{"compound": "Ca3Pd2Ga3Ge", "space_group": "P-62m", "system": "(10-10) surface, 18.8 Å film", "method": "LDA", "DOS within ~0.2 eV of E_F [states/eV per atom]": 0.370}
{"compound": "Au2AgAl (110)", "space_group": "P4/mmm", "system": "8.7 Å thick", "method": "LDA", "remark": "doubtful", "DOS within ~0.2 eV of E_F [states/eV per atom]": 0.337}
{"compound": "YPt5Al2", "space_group": "I4/mmm", "system": "(100) surface, 10.2 Å film", "method": "HSE06", "DOS within ~0.2 eV of E_F [states/eV per atom]": 0.315}
{"compound": "Ti2TaMn (110)", "space_group": "P4/mmm", "system": "8.4 Å thick", "method": "PBEsol", "DOS within ~0.2 eV of E_F [states/eV per atom]": 1.022}
{"compound": "Pd2Sn3", "space_group": "P63/mmc", "method": "PBEsol", "DOS within ~0.2 eV of E_F [states/eV per atom]": 0.331, "arithmetic mean of the Voigt and Reuss shear moduli [GPa]": 32.93, "E_VRH [GPa]": 89.27, "elastic constant C11 [GPa]": 139.2, "elastic constant C12 [GPa]": 94.13, "elastic constant C13 [GPa]": 71.60}
{"compound": "YAuAgIn", "system": "(110)-cut slab, about 10 Å thick, with copper in place of the outermost silver", "method": "PBEsol", "DOS within ~0.2 eV of E_F [states/eV per atom]": 0.510}
{"compound": "Ti2Ni3Cu3 (10-10)", "space_group": "R32", "system": "3.9 Å thick", "method": "HSE06", "DOS within ~0.2 eV of E_F [states/eV per atom]": 0.392}
{"compound": "LaPd2GeSb", "space_group": "P4/nmm", "method": "mBEEF", "DOS within ~0.2 eV of E_F [states/eV per atom]": 0.406}